Simulation summary

Na₈Al₆Si₆O₂₅ (space group P23, #195) / HSE06 / computed bandgap 2.43 eV
GaZr₂O₄(AsO₄) (space group I4̄, #82) / r²SCAN / cell volume per atom 10.6 Å^3/atom
NaAgGa₂O₄ (space group Pc, #7) / HSE06 / cell volume per atom 13.5 Å^3/atom
gamma-C2S (space group Pnma, #62) / r²SCAN / ion-clamped dielectric constant (r²SCAN) 2.82
HgBeTe₂ (space group P4̄2c, #112), H interstitial / the study of a defect (r2SCAN+rVV10, against HSE06's band edges) / ΔH_f of the defect at E_F = E_VBM + E_g/2 in its most favorable growth limit 1.87 eV
Mg31Zn8RuO40 (space group P4/mmm) / r²SCAN / Young's modulus 292 GPa
TaNiPd (space group P4/nmm, #129) / r²SCAN / density of states at the Fermi level 0.388 per eV per atom
chalcopyrite InAlAs₂ / HSE06+D3 / computed E_g^dir 1.85 eV / computed energy gap including spin-orbit interaction 1.74 eV / density ρ 4.95 g cm⁻³ / decomposition energy (negative if stable) -1 meV atom⁻¹
ErScNi (space group I4₁/amd, #141) / r²SCAN / shear modulus 29 GPa / Young's modulus 77 GPa
Zn₄VS₅ (space group P1, #1) / r²SCAN / bulk modulus B 73 GPa
CsSr₃Nb₈O₁₆ (space group Pm, #6) / r²SCAN / elongation of the equilibrium crystal habit 1.02 / flatness of the Wulff polyhedron 2.36 / Wulff area fraction of the main facet family 53 % / weighted surface energy γ̄ (Wulff shape) 0.94 J/m² / formation energy E_f of 5 nm NPs -2.657 eV atom⁻¹ / sphericity of the Wulff shape 0.79
LaRuInH₂ (space group P6₃/mmc, #194) / r²SCAN / shear modulus 14 GPa / Young's modulus 39 GPa
wolframite-type scandium tantalate / evGW0 from r2SCAN / minimum direct band gap (evGW0) 6.70 eV
Ac5Ni6Rh4B10C5 (space group I-4m2) / r²SCAN / computed bandgap 0.00 eV
CaLaPTe (space group R3m) / HSE06+D3 / net magnetization 0.00 μ_B/atom
IrSiSe (space group P2₁/c, #14) / G0W0 with spin-orbit coupling / computed bandgap 1.55 eV